- amorphous phase of In-Ga-Zn-O with 2:1:2 cation stoichiometry, O atom (bonded to 1 In and 2 Ga; 2.43 Å from the defect) at interstitial H (charge -1; as H on metal; nearest metals In at 1.8 Å, In at 2.0 Å, In at 3.0 Å, Ga at 3.0 Å and Zn at 3.2 Å): LAK on r2SCAN geometries (remark: such values missed their lab check; a learned potential made the glass; usually not the lowest form at this charge) ¹⁷O quadrupole coupling C_Q (eQV_zz/h) -3.17 MHz
- InGaZnO4 in the amorphous phase, O atom (bonded to 2 In and 2 Zn; 3.08 Å from the defect) at interstitial H (charge -1; as a hydroxyl; nearest metals Ga at 2.2 Å, Zn at 2.3 Å, Ga at 2.7 Å, Ga at 2.7 Å and In at 3.0 Å): DFT-r2SCAN (remark: such values missed their lab check; a learned potential made the glass; metals trap two of the electrons, and in HSE06 such forms are almost never as stable as charge +1) ¹⁷O quadrupole coupling C_Q (eQV_zz/h) 1.84 MHz, electric-field-gradient (EFG) asymmetry η 0.82
- amorphous In-Ga oxide (In:Ga = 1:1), O atom (bonded to 2 In and 1 Ga; 3.26 Å from the defect) at an O vacancy holding one H (charge +1; as H on metal; the missing O was bonded to 2 In and 1 Ga; nearest metals Ga at 1.7 Å, In at 2.1 Å, In at 2.8 Å, Ga at 3.1 Å and Ga at 3.2 Å): LAK on r2SCAN geometries (remark: such values missed their lab check; a learned potential made the glass) ¹⁷O quadrupole coupling C_Q (eQV_zz/h) 4.83 MHz
- amorphous phase of In-Ga-Zn-O with 2:1:1 cation stoichiometry, O atom (bonded to 1 In, 2 Ga and 1 Zn; 2.78 Å from the defect) at an O vacancy (charge 0; the missing O was bonded to 2 Ga and 1 Zn; nearest metals Zn at 1.5 Å, Ga at 1.6 Å, Ga at 2.3 Å, Ga at 2.5 Å and Ga at 3.4 Å): DFT-r2SCAN (remark: such values missed their lab check; a learned potential made the glass) ¹⁷O quadrupole coupling C_Q (eQV_zz/h) -3.25 MHz, electric-field-gradient (EFG) asymmetry η 0.79